{"formula": "Ca4PrO(BO3)3 (PrCOB)", "sg": "Cm", "xc": "PBE0", "formation energy [eV per atom]": -3.07}